Calculated properties

MS-B86bl gives the (001) facet of intermetallic HfIn2 (I4_1/amd) (6.7 Å film) an electronic density of states near the Fermi level (within about 0.2 eV) of 0.540 states/eV per atom.